{"formula": "ideal beta-cristobalite GeO2", "sg": "Fd-3m", "xc": "r2SCAN meta-GGA", "volumetric mass density [g/cm3]": 2.788, "average nearest-neighbor distance [Å]": 1.717, "a-axis length [Å]": 7.929, "average distance from the Ge site to its 4 nearest neighbors [Å]": 1.717, "experiment": "GeO2 (phase not stated): density 4.28 g/cm³"}
{"formula": "Cu9NiPt2", "sg": "P4/mmm", "case": "+3.6% shear strain between [001] and [100]", "xc": "GGA-PBEsol", "average nearest-neighbor distance [Å]": 2.493, "d_min(Pt–first shell) [Å]": 2.545, "longest Pt bond length in the first coordination shell [Å]": 2.641}
{"formula": "PtHfS4", "sg": "P2/m", "case": "-4.5% uniaxial strain along [001]", "xc": "MACE-MPA-0+D3(BJ) (machine-learned potential)", "min. optical phonon freq. at Γ (imag. as negative) [cm^-1]": 43.66}
{"formula": "Zn3Hg2CdTe6", "sg": "Cm", "xc": "LAK", "calculated energy band gap [eV]": 0.90}
{"formula": "WMgSr2O6", "sg": "I4/m", "xc": "GGA-PBEsol", "remark": "doubtful", "harmonic mean of the directional hole effective masses [mₑ]": 1.837}
{"formula": "Mo2WO6", "sg": "P3m1", "xc": "r²SCAN+rVV10", "calculated energy band gap [eV]": 0.53}
{"formula": "VTi3Si4", "sg": "Pm", "case": "at 5 GPa", "xc": "GGA-PBEsol", "average volume per atom [Å3/atom]": 13.7}
{"formula": "β1-ZnNi", "xc": "GGA-PBEsol", "N(E) within ~0.2 eV of E_F [states/eV per atom]": 0.298, "Fermi velocity averaged over the Fermi surface [10⁵ m/s]": 7.394, "intraband plasma frequency ω_p (isotropic average) [eV]": 6.392, "Drude plasma frequency for light polarized in the basal plane [eV]": 5.491, "Drude plasma energy ħω_p along the c axis [eV]": 7.891, "(ρλ)_avg over directions [10⁻¹⁶ Ω m²]": 9.671}